Simulation summary

With PET-OMat-S (machine-learned potential), we obtain for ordered ZnS<sub>0.5</sub>Se<sub>0.5</sub> in Cm, no. 8 a volume of 22 A^3/atom. With PET-OMat-S (machine-learned potential), we obtain for β-cobalt a K<sub>0</sub> of 169 GPa. In experiments on it, the bulk modulus is 187 GPa (fcc). With DFT (PBEsol), we obtain for TiCo<sub>6</sub>Ge<sub>3</sub>Si<sub>3</sub> in P3m1, no. 156 ((0001) in-plane biaxial strain of -3%, no out-of-plane cell relaxation) a mean density of states in a window of roughly ±0.4 eV centred on E<sub>F</sub> of 0.678 states/eV per atom, a spin polarization around the Fermi energy of -0.57 %, a largest local magnetic moment (spin contribution) of 0.153 μ_B, an energy relative to the unstrained structure of 33.53 meV/atom and a mean in-plane stress (negative in compression) of -16.34 GPa. Calculations on Fe<sub>4</sub>CoPt<sub>2</sub>Ni in Cm, no. 8 ((001) in-plane biaxial strain of -2.25%) with PET-OMat-S (machine-learned potential) yield an energy relative to the unstrained structure of 10.16 meV/atom and a mean in-plane stress (negative in compression) of -5.959 GPa. Calculations on W<sub>4</sub>Ag<sub>3</sub> in Fmm2, no. 42 (-4.5% uniaxial deformation along [001], cell otherwise fixed) with r2SCAN meta-GGA yield a mean density of states in a window of roughly ±0.2 eV centred on E<sub>F</sub> of 0.541 states/eV per atom and a uniaxial stress (tension positive) of -15.84 GPa. Calculations on CsPbCl<sub>2</sub>Br perovskite in P4/mmm, no. 123 with revPBE yield a hole effective mass (harmonic mean over directions) of 0.183 mₑ. With DFT (PBEsol), we obtain for Ga<sub>3</sub>NO<sub>3</sub> in P6<sub>3</sub>/m, no. 176 ((0001) in-plane biaxial strain of -0.5%) a (0001) out-of-plane strain of 0.350 %. Calculations on FeMnNi in I4mm, no. 107 with DFT (PBE) (remark: not the ground state) yield a formation energy per atom of 0.1 eV per atom. Calculations on ordered Mg<sub>0.5</sub>Zn<sub>0.5</sub>O in Cm, no. 8 (Cm-type order, 44% pairs of dissimilar atoms) with TPSS (remark: doubtful: it includes the strain energy of another functional's geometry) yield a total energy minus that of the Cm configuration in which 56% of pairs are unlike of 0.963 meV/atom. Calculations on HfVN2 in Pmma (Pmm2 order with 67% unlike pairs) with DFT (PBE) yield a volume of 10 A^3/atom. Calculations on a 2D slab of TiSnS<sub>2</sub>Se<sub>2</sub> with DFT (PBE) yield a formation energy per atom of -0.7 eV per atom. With DFT-LDA, we obtain for ZnSc2S2Se2 in Cmm2 a polycrystalline transverse sound velocity of 1.606 km s⁻¹ and a θ<sub>D</sub> from the mean sound velocity of 186.1 K. With DFT (PBE), we obtain for ordered Hf<sub>0.25</sub>Zr<sub>0.75</sub>O<sub>2</sub> in P-4m2, no. 115 (+0.8% uniaxial strain parallel to [110]) an energy relative to the unstrained structure of 0.841 meV/atom and a uniaxial stress (tension positive) of 3.122 GPa. Calculations on NaBaHfBiO<sub>6</sub> in P4<sub>2</sub>/mmc, no. 131 with r2SCAN meta-GGA yield a calculated band gap E<sub>g</sub> of 1.9 eV. Calculations on C15 SrPt<sub>2</sub> with r2SCAN meta-GGA yield a K<sub>0</sub> of 128 GPa. With r2SCAN+D4, we obtain for ordered GaSe<sub>0.5</sub>S<sub>0.5</sub> in P-6m2, no. 187 a volume of 23 A^3/atom.